Simulation summary

According to RPBE//rev-vdW-DF2, the reaction Ru(Me-amd)2(CO)2(g) + 5 O2(g) → Ru(s) + 6 CO2(g) + 4 HCN(g) + 7 H2(g) (Me-amd: N,N'-dimethylacetamidinate) (remark: this method missed its lab check, putting depositions too far uphill) has a reaction energy without zero-point or thermal corrections of -13.94 eV, a reaction free energy at 200 °C with each gas at 1 bar of -22.25 eV, a reaction free energy at 300 °C with each gas at 1 bar of -23.65 eV and a reaction free energy at 400 °C with each gas at 1 bar of -25.07 eV. According to rev-vdW-DF2, the reaction 11/8 Mo5Si3(s) + MoO2Br2(g) → 21/8 Mo3Si(s) + SiO2(s) + 1/2 SiBr4(g) (remark: this method missed its lab check, putting depositions too far uphill) has a reaction energy without zero-point or thermal corrections of -3.68 eV, a reaction free energy at 200 °C with each gas at 1 bar of -2.92 eV, a reaction free energy at 300 °C with each gas at 1 bar of -2.78 eV and a reaction free energy at 400 °C with each gas at 1 bar of -2.64 eV. At the r2SCAN+rVV10//rev-vdW-DF2 level, the reaction Mo(CH2CHCH2)Cp(CO)2(g) + 16/3 O3(g) → Mo(s) + 8 CO2(g) + 2 CO(g) + 5 H2(g) (remark: this method missed its lab check, putting depositions too far uphill) shows a reaction energy without zero-point or thermal corrections of -38.74 eV, a reaction free energy at 200 °C with each gas at 1 bar of -44.80 eV, a reaction free energy at 300 °C with each gas at 1 bar of -45.91 eV and a reaction free energy at 400 °C with each gas at 1 bar of -47.02 eV. At the optB88-vdW//rev-vdW-DF2 level, the reaction MoOCl4(g) + Si3H8(g) → MoSi2(s) + SiCl4(g) + 3 H2(g) + H2O(g) (remark: this method missed its lab check, putting depositions too far uphill) shows a reaction energy without zero-point or thermal corrections of -3.67 eV, a reaction free energy at 200 °C with each gas at 1 bar of -4.93 eV, a reaction free energy at 300 °C with each gas at 1 bar of -5.20 eV and a reaction free energy at 400 °C with each gas at 1 bar of -5.46 eV. According to optB88-vdW//rev-vdW-DF2, the reaction 7 HfSi(s) + SiH3N(CH3)2(g) → 4 HfSi2(s) + 2 HfC(s) + HfN(s) + 9/2 H2(g) (remark: not checked against measurements) has a reaction energy without zero-point or thermal corrections of -2.41 eV, a reaction free energy at 200 °C with each gas at 1 bar of -4.95 eV, a reaction free energy at 300 °C with each gas at 1 bar of -5.31 eV and a reaction free energy at 400 °C with each gas at 1 bar of -5.69 eV. At the RPBE//rev-vdW-DF2 level, the reaction Cu(hfac)2(g) + 8 HCHO(g) → Cu(s) + 3 C2H2(g) + 12 CO(g) + 12 HF(g) (hfac: hexafluoroacetylacetonate) (remark: this method missed its lab check, putting depositions too far uphill) shows a reaction energy without zero-point or thermal corrections of 3.63 eV, a reaction free energy at 200 °C with each gas at 1 bar of -10.59 eV, a reaction free energy at 300 °C with each gas at 1 bar of -13.33 eV and a reaction free energy at 400 °C with each gas at 1 bar of -16.08 eV. At the RPBE//rev-vdW-DF2 level, the reaction Ir(EtCp)(chd)(g) + 7 NH3(g) → Ir(s) + C6H6(g) + 7 HCN(g) + 25/2 H2(g) (chd: 1,3-cyclohexadiene) (remark: this method missed its lab check, putting depositions too far uphill) shows a reaction energy without zero-point or thermal corrections of 13.53 eV, a reaction free energy at 200 °C with each gas at 1 bar of 2.58 eV, a reaction free energy at 300 °C with each gas at 1 bar of 0.90 eV and a reaction free energy at 400 °C with each gas at 1 bar of -0.81 eV. At the optB88-vdW//rev-vdW-DF2 level, the reaction Ni(EtCp)2(g) + 7 N2H4(g) → Ni(s) + 14 HCN(g) + 16 H2(g) (remark: this method missed its lab check, putting depositions too far uphill) shows a reaction energy without zero-point or thermal corrections of 15.12 eV, a reaction free energy at 200 °C with each gas at 1 bar of -3.94 eV, a reaction free energy at 300 °C with each gas at 1 bar of -6.99 eV and a reaction free energy at 400 °C with each gas at 1 bar of -10.08 eV. At the RPBE//rev-vdW-DF2 level, the reaction MoCl5(g) + H2(g) + NH3(g) → MoN(s) + 5 HCl(g) (remark: this method missed its lab check, putting depositions too far uphill) shows a reaction energy without zero-point or thermal corrections of 0.85 eV, a reaction free energy at 200 °C with each gas at 1 bar of -0.58 eV, a reaction free energy at 300 °C with each gas at 1 bar of -0.82 eV and a reaction free energy at 400 °C with each gas at 1 bar of -1.05 eV. At the RPBE//rev-vdW-DF2 level, the reaction Cu(hfac)(cod)(g) + 7/6 [AlH(CH3)2]3(g) → CuAl2(s) + Al(hfac)(CH3)2(g) + 1/2 Al(CH3)3(g) + cod(g) + 7/2 CH4(g) (cod: 1,5-cyclooctadiene, hfac: hexafluoroacetylacetonate) (remark: this method missed its lab check, putting depositions too far uphill) shows a reaction energy without zero-point or thermal corrections of -3.83 eV, a reaction free energy at 200 °C with each gas at 1 bar of -5.90 eV, a reaction free energy at 300 °C with each gas at 1 bar of -6.35 eV and a reaction free energy at 400 °C with each gas at 1 bar of -6.79 eV. At the RPBE//rev-vdW-DF2 level, the reaction 2 MoCl4(g) + 8/3 NH3(g) → Mo2N(s) + 5/6 N2(g) + 8 HCl(g) (remark: this method missed its lab check, putting depositions too far uphill) shows a reaction energy without zero-point or thermal corrections of 3.09 eV, a reaction free energy at 200 °C with each gas at 1 bar of 0.04 eV, a reaction free energy at 300 °C with each gas at 1 bar of -0.43 eV and a reaction free energy at 400 °C with each gas at 1 bar of -0.91 eV. At the optB88-vdW//rev-vdW-DF2 level, the reaction AlH3(N(CH3)3)(g) + 1/2 [NiCl2]2(g) → NiAl(s) + N(CH3)3(g) + 1/2 H2(g) + 2 HCl(g) (remark: this method missed its lab check, putting depositions too far uphill) shows a reaction energy without zero-point or thermal corrections of -1.83 eV, a reaction free energy at 200 °C with each gas at 1 bar of -2.90 eV, a reaction free energy at 300 °C with each gas at 1 bar of -3.12 eV and a reaction free energy at 400 °C with each gas at 1 bar of -3.33 eV.